| formula | space group | case | method | remark | result |
|---|---|---|---|---|---|
| cobalt disilicide (CoSi2) | - | B step edge (close-packed, triangular microfacet) on the (111) face, fluorite-type, no reconstruction, one-trilayer-high step from the (110) vicinal surface, 4.3 Å wide terraces with full Si-Co-Si termination, edge termination ranked third in stability by PBEsol at the midpoint of the chemical potential range, minimum coordination number 4 (on Co), Si-deficient by 1 atom per period with respect to the crystal and its terraces | RPBE on rescaled PBEsol geometries | such dipoles came out smaller than the few measured ones | step dipole moment per period (positive if it lowers the work function) 0.386 D |
| Ge(100)-(2×1), with one H on each dimer atom | - | etch step (*Ge)2GeF2 + HF(g) → (*Ge)GeF3 + *GeH (HF breaking the Ge-Ge back bond; once the site has reacted with 1 HF), 1.28 nm² cell | r2SCAN+rVV10 | not checked against measurements | adsorption energy before reaction (negative if bound) -0.48 eV; reaction energy (from the separated reactants to the product) -0.13 eV |
| reaction Rh(EtCp)(CO)2(g) → Rh(s) + 23/4 C(s) + CO2(g) + 9/4 CH4(g) | - | - | optB88-vdW//rev-vdW-DF2 | this method missed its lab check, putting depositions too far uphill | electronic reaction energy -3.64 eV; reaction free energy with each gas at 1 bar (200 °C) -4.80 eV; reaction free energy with each gas at 1 bar (300 °C) -5.02 eV; reaction free energy with each gas at 1 bar (400 °C) -5.23 eV |
| α-alumina | - | Ru interstitial (Ru_i), N↑ − N↓ equivalent to 0 μB at q = +2 and 1 μB at q = +1 | DD-r2SCAN | - | mass-weighted displacement ΔQ between the charge states (+2/+1) 1.61 amu^½ Å; largest displacement of an atom between the charge states (+2/+1) 0.19 Å |
| atomic I adsorbed on Al/Ni-terminated NiAl(110) precovered with 4.3 I per nm² | - | slab area 0.94 × 10⁻¹⁴ cm² per cell | rev-vdW-DF2 | this method missed its lab check on clean surfaces | adsorption energy (negative if bound) -2.33 eV; change in adsorption energy from the clean surface (positive if weaker) 0.41 eV |
| conversion of an adsorbed C5 ring to adsorbed CCCCC on Rh(211) | - | ring-C5: a ring of bare carbon atoms | harmonic transition-state theory on RPBE//rev-vdW-DF2 | - | log10 of the backward rate constant in s⁻¹ (300 °C) -2.5 |
| Ca3Al2Si2 | Immm | r2SCAN structure, axes a < b < c | r2SCAN + Boltzmann transport with a constant mean free path | this method missed its lab check; so anisotropic that a polycrystal's value can lie far from the mean | apparent carrier density from the size of the mean Hall coefficient at 295 K 2.74 ×10²² cm⁻³; Hall mobility at 295 K per nm of mean free path 0.606 cm²/(V s) |
| gaseous TeF5 | - | name: tellurium pentafluoride | ωB97X-D3(BJ) | - | Hirshfeld charge on the Te atom 0.89 e; least positive Hirshfeld charge on one F atom -0.18 e; most positive Hirshfeld charge on one F atom -0.15 e; Hirshfeld spin population on the Te atom 0.42; lowest Hirshfeld spin population on one F atom -0.01; highest Hirshfeld spin population on one F atom 0.15 |
| polar orthorhombic (Pca21) Hf0.5Zr0.5O2 with Sc on 6.25% of the cation sites and compensating vacancies on 1.56% of the O sites | - | clamped to the polar phase's (111) plane at -3% biaxial strain, in its own lowest orientation, one quasi-random Hf15Zr15Sc2O63 cell | GGA-PBEsol | not checked against measurements | calculated band gap (counting any defect levels) 3.45 eV |
| a-Ta2O5 with a surface OH coverage of 4.7 per nm² | - | reaction O-H* + hexyne → O-(hexyne·H)* (hexyne = 3-hexyne), supercell area 1.27 nm², p_gas = 10 Pa | transition-state theory on optB88-vdW//r2SCAN+rVV10 | r2SCAN+rVV10 missed its lab check on sticking probabilities; a lower path may exist; one patch of a glass that a learned potential made; the saddle may be that of another motion; the slab has a lower form | log10 of the net rate per site in s⁻¹, ignoring competing reactions (150 °C) -5.6; log10 of the net rate per site in s⁻¹, ignoring competing reactions (250 °C) -4.8; log10 of the net rate per site in s⁻¹, ignoring competing reactions (350 °C) -4.2; log10 of the net rate per site in s⁻¹, ignoring competing reactions (450 °C) -3.8 |
| the gas-phase abstraction RuCl4 + SiH3 → RuCl3 + SiH3Cl | - | - | ωB97X-D3(BJ) | - | Hirshfeld charge on the Ru in the first product 0.49 e; Si-Cl distance (new bond in the second product) 2.05 Å; Si-Cl Mayer bond order (new bond in the second product) 1.13; Hirshfeld charge on the Si in the second product 0.34 e |
| amorphous In-Ga-Zn oxide (In:Ga:Zn = 5:1:6) | - | In atom (with a share of the trapped electrons; neighbours O at 2.03, 2.04, 2.21 and 2.26 Å; nearest metal Zn at 3.10 Å; 2.18 Å from the defect) at an O vacancy (charge 0; the missing O was bonded to 4 In; nearest metals In at 1.5 Å, In at 2.1 Å, In at 2.2 Å, In at 2.6 Å and Zn at 3.7 Å) | r2SCAN ΔSCF | not checked against measurements; a learned potential made the glass | core-level In 3d binding-energy shift (relative to its element's mean in the defect-free film) 0.16 eV |
| ordered Hf0.5Zr0.5O2 | Pc | La substitutional on Hf (La_Hf), polar orthorhombic phase, Hf and Zr in alternate (001) planes, charge +2, spin 3/2, about C1 symmetry, nucleus: Hf with 7 O at 2.01 to 2.20 Å, 2.19 Å from the atom with the most spin | PBEsol on HSE06 geometries | a lower, rearranged state exists; the defect's images may have set the spin's place; the isotropic part lacks core polarization | isotropic ¹⁷⁷Hf hyperfine coupling a -8.23 MHz; axial ¹⁷⁷Hf hyperfine coupling b (A∥ = a + 2b) -0.16 MHz |
| free-standing (001) slab of polar orthorhombic (Pca21) HfO2 with 6 cation layers | - | polarization axis c, +3% applied biaxial strain, 1 OH⁻ bound to the positively poled surface and as many H⁺ to the negatively poled one per 28 Å² cell | r2SCAN+rVV10 | not checked against measurements | mean bond length of OH bound to 2 cations (at the polarization's positive face) 2.28 Å; mean Bader charge of OH bound to 2 cations (at the polarization's positive face) -0.72 e |
| CHCHCH(ads) → C2H2(ads) + CH(ads) on mixed-terminated (Al/Ir) IrAl(110) | - | - | r2SCAN+rVV10//rev-vdW-DF2 | not checked against measurements | reaction energy (each species adsorbed separately) 0.02 eV |
| clean C54 TiSi2(001) surface | - | surface Si atom (bonded to 2 Si and 3 Ti, and to O of the adsorbate; level with the adsorbate-free surface's top heavy atom) beside intact adsorbed acetone, θ = 0.64 nm⁻² | r2SCAN+rVV10 | the thin slab distorts; the surface is metastable, as it has a lower form | bond length Si-Si 2.55 Å; shortest bond length Si-Ti 2.60 Å; longest bond length Si-Ti 2.98 Å; bond length Si-O (to the adsorbate) 1.80 Å |